DFT results

According to DFT-HSE06, the (010) surface of C7H8BNO2 in P212121 (ending in H (out of H2N) over 2 H (out of H2O), C (out of CH), C2H (out of C3H2), O, CH (out of C3H2), H (out of CH), 2 C, B, H, O (out of H2O), HN (out of H2N) and C, from the bulk band edges) has a CBM depth below vacuum of 1.76 eV. According to DFT-r2SCAN, the spinel zinc gallium oxide (1 1 1) surface (terminated by half a plane of Ga over Zn, from the bulk band edges) has a CBM depth below vacuum of 2.27 eV. According to DFT-r2SCAN, the (110) surface of elpasolite Cs2NaBiF6 in Fm-3m (ending in half a plane of F over Cs2NaBiF2, from the bulk band edges) has a CBM depth below vacuum of 1.32 eV. At the r²SCAN+U level, the SrTi4O8 (0 0 1) surface in P-1, No. 2 (terminated by half a plane of Sr over 3 O, from the bulk band edges) (remark: The ionisation energy lies outside the usual range, so it may be wrong) shows a CBM depth below vacuum of 0.57 eV.